Computed values

Mo(110)-(2×1) with 0.5 ML of O in threefold hollow sites, C atom (in C11H13Hf; bonded to H, 2 C and Hf; one of 10 alike) of reacted HfCp2Me2 (split into C11H13Hf (on O) and CH3 (on Mo)), θ = 0.89 nm⁻²
functional: PBEsol ΔSCF on r2SCAN+rVV10 geometries
remark: its lab check passed, but had no case like this; other products may be lower
C 1s core-level binding energy (CLBE, Fermi-level reference, aligned to one measured peak): 284.62 eV

Ru(0001), with a quarter layer of O in hcp hollows (2×2), C atom (bonded to 3 H and C; one of 2 alike) of intact adsorbed AlMe2(OiPr), coverage 0.99 per nm²
functional: PBEsol ΔSCF on r2SCAN+rVV10 geometries
remark: its lab check passed, but had no case like this
C 1s core-level binding energy (CLBE, Fermi-level reference, aligned to one measured peak): 284.10 eV

bare (0001) surface of α-Al2O3, C atom (bonded to 2 H, C and S) of intact adsorbed EtSH, θ = 0.73 nm⁻²
functional: PBEsol ΔSCF on r2SCAN+rVV10 geometries
remark: its lab check passed, but had no case like this
C 1s XPS binding energy referred to the vacuum level of the surface before adsorption and calibrated to a single measured peak: 291.29 eV

InGaZnO4 (amorphous, bare surface), C atom (in C6H15InN; bonded to 3 H and In) of reacted (3-dimethylaminopropyl)dimethylindium (split into C6H15InN (on O) and CH3 (on In)), θ = 0.86 nm⁻²
functional: PBEsol ΔSCF on r2SCAN+rVV10 geometries
remark: its lab check passed, but had no case like this; one small patch, and a learned potential made the glass; other products may be lower
C 1s XPS binding energy referred to the vacuum level of the surface before adsorption and calibrated to a single measured peak: 289.62 eV

bare C54-TiSi2(001), C atom (bonded to 3 H and Al, and to Ti of the surface; one of 3 alike) of intact adsorbed AlMe3, coverage 0.64 per nm²
functional: RPBE ΔSCF on r2SCAN+rVV10 geometries
remark: its lab check passed, but had no case like this; the thin slab distorts; the surface is metastable, as it has a lower form; a bond of the surface opens
C 1s core-level binding energy (CLBE, Fermi-level reference, aligned to one measured peak): 284.10 eV

bare m-HfO2(-111) surface, C atom (bonded to 3 H and N; one of 4 alike) of intact adsorbed SiMe2(NMe2)2, θ = 0.76 nm⁻²
functional: r2SCAN ΔSCF on r2SCAN+rVV10 geometries
remark: its lab check passed, but had no case like this; at best metastable, as a reacted form is lower
C 1s XPS binding energy referred to the vacuum level of the surface before adsorption and calibrated to a single measured peak: 291.06 eV

a-Si3N4 surface at coverages of 4.3 nm⁻² for NH2 and 4.3 nm⁻² for NH, C atom (in C4H8O; bonded to 2 H and 2 C; one of 2 alike) of reacted butanal (inserted into a surface Si-N bond), θ = 0.86 nm⁻²
functional: PBEsol ΔSCF on r2SCAN+rVV10 geometries
remark: its lab check passed, but had no case like this; one small patch, and a learned potential made the glass; the surface is metastable, as it has a lower form; other products may be lower
C 1s XPS binding energy referred to the vacuum level of the surface before adsorption and calibrated to a single measured peak: 289.12 eV

clean Si-Co-Si trilayer-terminated CoSi2(111), C atom (bonded to O and 2 C) of intact adsorbed acetylacetone (enol), θ = 0.91 nm⁻²
functional: r2SCAN ΔSCF on r2SCAN+rVV10 geometries
remark: its lab check passed, but had no case like this
C 1s core-level binding energy (CLBE, Fermi-level reference, aligned to one measured peak): 285.76 eV

pristine NiAl(110), C atom (bonded to O and Mo; one of 4 alike) of intact adsorbed Mo(CO)6, θ = 1.08 nm⁻²
functional: RPBE ΔSCF on r2SCAN+rVV10 geometries
remark: its lab check passed, but had no case like this; at best metastable, as a reacted form is lower
C 1s core-level binding energy (CLBE, Fermi-level reference, aligned to one measured peak): 286.04 eV

dried a-SiO2 with strained, exposed Si atoms and 1.4 free OH groups per nm², C atom (in C4F6; bonded to 2 F and C, and to O of the surface) of reacted hexafluorobutadiene (inserted into a surface Si-O bond), θ = 0.69 nm⁻²
functional: HSE06 ΔSCF on r2SCAN+rVV10 geometries
remark: its lab check passed, but had no case like this; one small patch, and a learned potential made the glass; the surface is metastable, as it has a lower form; other products may be lower
C 1s XPS binding energy referred to the vacuum level of the surface before adsorption and calibrated to a single measured peak: 297.57 eV

clean W(110), C atom (bonded to H and 2 C, and to 2 W of the surface; C-C 1.49 to 1.50 Å, C-surface W 2.23 to 2.48 Å; one of 2 alike) of intact adsorbed RuCp2, θ = 0.88 nm⁻²
functional: RPBE ΔSCF on r2SCAN+rVV10 geometries
remark: its lab check passed, but had no case like this; partly dissociated, with a bond stretched by over 18%
C 1s core-level binding energy (CLBE, Fermi-level reference, aligned to one measured peak): 284.32 eV

Si(100)(2×1) with 0.5 ML OH and 0.5 ML H paired on each dimer, with OH confined to one side of the row, C atom (in C9H24HfN3; bonded to 3 H and C; one of 3 alike) of the adsorbed product of the step O-H* + Hf(NEtMe)4 → O-Hf(NEtMe)3* + HNEtMe, θ = 0.85 nm⁻²
functional: HSE06 ΔSCF on r2SCAN+rVV10 geometries
remark: its lab check passed, but had no case like this; the product may have lower forms
C 1s XPS binding energy referred to the vacuum level of the surface before adsorption and calibrated to a single measured peak: 289.39 eV

clean Rh(111), C atom (bonded to O and Co, and to 3 Rh of the surface; one of 2 alike) of intact adsorbed dicobalt hexacarbonyl tert-butylacetylene, θ = 1.01 nm⁻²
functional: PBEsol ΔSCF on r2SCAN+rVV10 geometries
remark: its lab check passed, but had no case like this; at best metastable, as a reacted form is lower
C 1s core-level binding energy (CLBE, Fermi-level reference, aligned to one measured peak): 285.60 eV

pristine TiN(100), C atom (bonded to H and 2 C; one of 5 alike) of intact adsorbed aniline, θ = 0.86 nm⁻²
functional: PBEsol ΔSCF on r2SCAN+rVV10 geometries
remark: its lab check passed, but had no case like this
C 1s core-level binding energy (CLBE, Fermi-level reference, aligned to one measured peak): 285.17 eV

gaseous tetramethoxohafnium (Hf(OMe)4), C atom (bonded to 3 H and O; one of 4 alike), isolated gas-phase molecule
functional: r2SCAN ΔSCF on r2SCAN+rVV10 geometries
remark: its lab check passed, but lacked some of these elements
C 1s core-electron binding energy (CEBE) relative to vacuum after calibration to a single measured line: 291.98 eV
ΔE_B(C 1s) relative to C bound to 4 H in CH4(g): 1.14 eV
C 1s XPS shift due to initial-state effects, relative to C with 4 bonded H neighbors in CH4 vapor: 1.62 eV
C 1s final-state shift (screening part only) vs. C bonded to 4 H in CH4(g): -0.48 eV

SiO2 on the polar faces of 4H-SiC (model 4), mean line of the regular C atoms inside the 4H-SiC in a stack
functional: PBEsol ΔSCF on HSE06 geometries
remark: one small model of the interface
E_B(C 1s) relative to E_VBM(4H-SiC), calibrated to one measured peak: 282.25 eV

gaseous ethanethiol (EtSH), C atom (bonded to 2 H, C and S), isolated gas-phase molecule
functional: HSE06 ΔSCF on r2SCAN+rVV10 geometries
C 1s core-electron binding energy (CEBE) relative to vacuum after calibration to a single measured line: 291.55 eV
ΔE_B(C 1s) relative to C bound to 4 H in CH4(g): 0.71 eV

pristine RuAl(110), C atom (in C8H12Pt; bonded to 3 C) of reacted Pt(MeCp)Me3 (split into C8H12Pt (on Al and Ru), CH3 (on Al and Ru) and H (on Ru)), θ = 1.00 nm⁻²
functional: r2SCAN ΔSCF on r2SCAN+rVV10 geometries
remark: its lab check passed, but had no case like this; other products may be lower
C 1s core-level binding energy (CLBE, Fermi-level reference, aligned to one measured peak): 283.92 eV

AlN(0001) with 75% NH2 and 25% NH3 on the top-layer Al sites, C atom (in C4HF5; bonded to 2 F and C) of reacted hexafluorobutadiene (split into C4HF5 (with H from the slab, on N) and F (with no bond to the surface)), θ = 1.00 nm⁻²
functional: r2SCAN ΔSCF on r2SCAN+rVV10 geometries
remark: its lab check passed, but had no case like this; the slab has an unscreened polarization field; the slab's own field lowers the top's lines by roughly 0.55 eV against the substrate's; other products may be lower
C 1s XPS binding energy referred to the vacuum level of the surface before adsorption and calibrated to a single measured peak: 293.29 eV

OH-terminated anatase TiO2(001) (4.7 terminal OH nm⁻²), C atom (bonded to 3 H and C; 2.1 Å above the adsorbate-free surface's top heavy atom) of intact adsorbed iPrOH, θ = 0.78 nm⁻²
functional: HSE06 ΔSCF on r2SCAN+rVV10 geometries
remark: the real surface's full reconstruction is left out
C 1s XPS binding energy referred to the vacuum level of the surface before adsorption and calibrated to a single measured peak: 290.73 eV

gaseous 1,5-cyclooctadiene (cod), C atom (bonded to H and 2 C; one of 4 alike), isolated gas-phase molecule
functional: PBEsol ΔSCF on r2SCAN+rVV10 geometries
C 1s core-electron binding energy (CEBE) relative to vacuum after calibration to a single measured line: 290.04 eV
ΔE_B(C 1s) relative to C bound to 4 H in CH4(g): -0.80 eV

4H-SiC(0001) surface whose top silicon atoms each carry one chemisorbed OH, C atom (bonded to 3 H and O; one of 4 alike) of intact adsorbed Hf(OMe)4, θ = 1.02 nm⁻²
functional: HSE06 ΔSCF on r2SCAN+rVV10 geometries
remark: its lab check passed, but had no case like this; an idealized termination
C 1s XPS binding energy referred to the vacuum level of the surface before adsorption and calibrated to a single measured peak: 290.58 eV
carbon 1s core-electron binding energy shift (ΔCEBE) from the same level in the substrate: 2.72 eV

gaseous propene, C atom (bonded to 2 H and C), isolated molecule
functional: RPBE ΔSCF on r2SCAN+rVV10 geometries
C 1s core-electron binding energy (CEBE) relative to vacuum after calibration to a single measured line: 290.17 eV
ΔE_B(C 1s) relative to C bound to 4 H in CH4(g): -0.67 eV

gaseous 1-methylcyclopentadiene (MeCpH), C atom (bonded to 3 C), isolated gas-phase molecule
functional: r2SCAN ΔSCF on r2SCAN+rVV10 geometries
C 1s core-electron binding energy (CEBE) relative to vacuum after calibration to a single measured line: 290.05 eV
ΔE_B(C 1s) relative to C bound to 4 H in CH4(g): -0.79 eV
C 1s XPS shift due to initial-state effects, relative to C with 4 bonded H neighbors in CH4 vapor: 0.68 eV
C 1s final-state shift (screening part only) vs. C bonded to 4 H in CH4(g): -1.47 eV